* ZrAuZn2 intermetallic (space group F-43m, #216), Cd_Zn defect (next to 4 Au and 4 Zn), 1/16 substitution: AM05 (remark: doubtful: it includes the strain energy of another functional's geometry) substitution energy 0.16 eV
* MgIrP (magnesium iridium phosphide) (space group P21/c, #14), Fe_Ir defect, 1/8 substitution: r²SCAN+rVV10 substitution energy 1.30 eV
* Ba3ScSn2O9 (barium scandium tin oxide) (space group P-3m1, #164), F_O defect (next to 2 Sn), 1/18 substitution: SevenNet-0 (machine-learned potential) substitution energy -2.82 eV
* Y2Rh3Ge (yttrium rhodium germanide) (space group R-3m, #166), Ca_Y defect, 1/8 substitution: r2SCAN substitution energy 0.69 eV